Simulation summary

Compound & Space group & Case & Functional & Remark & Result \\
\hline
Pt2B & Pnnm & - & r²SCAN+SOC & - & density of electronic states g(E) within roughly 0.2 eV on either side of the Fermi level 0.242 states/eV per atom \\
CIn4Cl6O & R3m & - & HSE06+D3(BJ) & - & computed smallest direct gap 2.936 eV \\
Sr3Sc2O5Te & P4/mmm & - & DFT (PBEsol) & doubtful: two programs disagree under PBEsol & refractive index difference n$_{e}$ − n$_{o}$ -0.025 \\
monoclinic silver(I) carbonate & - & at 10 GPa & CAM-B3LYP & - & lowest zone-center optical phonon frequency (negative if imaginary) 24.97 cm^-1 \\
cesium hexafluoroiodate(V) & R$\bar{3}$ & - & DFT (LDA) & - & electron band mass 2.29 m0 \\
Al$_{4}$Te$_{3}$SeAt$_{4}$ & P1 & at 1 GPa & HSE06+D3 & - & computed band-gap energy 1.92 eV \\
Pb2NiF6 & P-3 & - & rVV10 & - & elastic stiffness coefficient c$_{33}$ 110.1 GPa; elastic stiffness coefficient c$_{44}$ 31.46 GPa; largest atomic spin magnetic moment 1.680 Bohr magnetons; Voigt-Reuss-Hill Poisson ratio ν$_{VRH}$ 0.337; longitudinal sound speed in the polycrystalline material 3.812 km/s; transverse sound velocity v$_{t}$ of the polycrystalline aggregate 1.888 km/s \\
CoFeLa$_{2}$O$_{6}$ & R$\bar{3}$ & - & hybrid DFT (HSE06) & doubtful & electron band mass 0.96 m0 \\